r2SCAN+rVV10 gives NaMgTeI (P3m1) a V$_{zz}$ at the Na nucleus of -0.034 ×10²¹ V/m², a Na quadrupolar asymmetry parameter η$_Q$ of 0.00, a Na quadrupolar coupling magnitude of 0.084 MHz, a frequency of the uppermost Na NQR line of 0.042 MHz, a V$_{zz}$ at the Mg nucleus of 0.111 ×10²¹ V/m² and a Mg quadrupolar asymmetry parameter η$_Q$ of 0.00.
r2SCAN+U predicts that NaNpP2O7 (C2) has a V$_{zz}$ at the Na nucleus of 1.40 ×10²¹ V/m², a Na quadrupolar asymmetry parameter η$_Q$ of 0.17, a Na quadrupolar coupling magnitude of 3.51 MHz, a frequency of the uppermost Na NQR line of 1.77 MHz, a V$_{zz}$ at the P nucleus of 6.06 ×10²¹ V/m² and a P quadrupolar asymmetry parameter η$_Q$ of 0.08.
r2SCAN gives InLa$_4$Si$_3$ (Pmm2) a V$_{zz}$ at the In nucleus of 7.97 ×10²¹ V/m², an In quadrupolar asymmetry parameter η$_Q$ of 0.76, an In quadrupolar coupling magnitude of 149 MHz and a frequency of the uppermost In NQR line of 23.6 MHz.
r2SCAN+rVV10 predicts that CH$_4$Co$_2$O$_7$P$_2$ (C2/c) has a V$_{zz}$ at the C nucleus of -0.31 ×10²¹ V/m² and a C quadrupolar asymmetry parameter η$_Q$ of 0.68.
r2SCAN predicts that Ba2SrSeO6 (Fm-3m) has a V$_{zz}$ at the Ba nucleus of 0.00 ×10²¹ V/m², a V$_{zz}$ at the Sr nucleus of 0.00 ×10²¹ V/m², a V$_{zz}$ at the Se nucleus of 0.00 ×10²¹ V/m², a V$_{zz}$ at the O nucleus of 13.6 ×10²¹ V/m², an O quadrupolar asymmetry parameter η$_Q$ of 0.00 and an O quadrupolar coupling magnitude of 8.41 MHz.
r2SCAN+rVV10 gives C$_{15}$H$_{10}$CsNO$_5$ (P2$_1$) a V$_{zz}$ at the Cs nucleus of -15.2 ×10²¹ V/m², a Cs quadrupolar asymmetry parameter η$_Q$ of 0.31, a Cs quadrupolar coupling magnitude of 1.26 MHz, a frequency of the uppermost Cs NQR line of 0.267 MHz, a V$_{zz}$ at the N nucleus of -6.68 ×10²¹ V/m² and a N quadrupolar asymmetry parameter η$_Q$ of 0.04.
r2SCAN predicts that CaSrGe$_2$ (Pmc2$_1$) has a V$_{zz}$ at the Sr nucleus of 3.82 ×10²¹ V/m², a Sr quadrupolar asymmetry parameter η$_Q$ of 0.10, a Sr quadrupolar coupling magnitude of 28.2 MHz, a frequency of the uppermost Sr NQR line of 4.69 MHz, a V$_{zz}$ at the Ca nucleus of 1.86 ×10²¹ V/m² and a Ca quadrupolar asymmetry parameter η$_Q$ of 0.27.
r2SCAN+rVV10 predicts that MgY$_3$Sr$_3$Se$_8$ (R$\bar{3}$m) has a V$_{zz}$ at the Sr nucleus of -2.27 ×10²¹ V/m², a Sr quadrupolar asymmetry parameter η$_Q$ of 0.66, a Sr quadrupolar coupling magnitude of 16.8 MHz, a frequency of the uppermost Sr NQR line of 2.70 MHz, a V$_{zz}$ at the Y nucleus of 2.53 ×10²¹ V/m² and an Y quadrupolar asymmetry parameter η$_Q$ of 0.57.
r2SCAN gives Zn$_3$Mn$_4$Cr$_2$C$_3$ (C2/c) a V$_{zz}$ at the Cr nucleus of 2.27 ×10²¹ V/m², a Cr quadrupolar asymmetry parameter η$_Q$ of 0.67, a Cr quadrupolar coupling magnitude of 8.25 MHz and a frequency of the uppermost Cr NQR line of 4.42 MHz.
r2SCAN gives ZnCu$_3$Ca$_2$ (Fmmm) a V$_{zz}$ at the Zn nucleus of 6.23 ×10²¹ V/m², a Zn quadrupolar asymmetry parameter η$_Q$ of 0.03, a Zn quadrupolar coupling magnitude of 18.4 MHz and a frequency of the uppermost Zn NQR line of 5.51 MHz.
r2SCAN predicts that Sn$_2$RuTi$_6$ (P$\bar{6}$2m) has a V$_{zz}$ at the Ru nucleus of 14.4 ×10²¹ V/m², a Ru quadrupolar asymmetry parameter η$_Q$ of 0.00, a Ru quadrupolar coupling magnitude of 160 MHz, a frequency of the uppermost Ru NQR line of 48.0 MHz, a V$_{zz}$ at the Sn nucleus of 19.1 ×10²¹ V/m² and a Sn quadrupolar asymmetry parameter η$_Q$ of 0.00.
r2SCAN gives Mg4Rh2SnGe (P-6m2) a V$_{zz}$ at the Sn nucleus of 28.6 ×10²¹ V/m², a Sn quadrupolar asymmetry parameter η$_Q$ of 0.00, a V$_{zz}$ at the Ge nucleus of 15.0 ×10²¹ V/m², a Ge quadrupolar asymmetry parameter η$_Q$ of 0.00, a Ge quadrupolar coupling magnitude of 71.0 MHz and a frequency of the uppermost Ge NQR line of 11.8 MHz.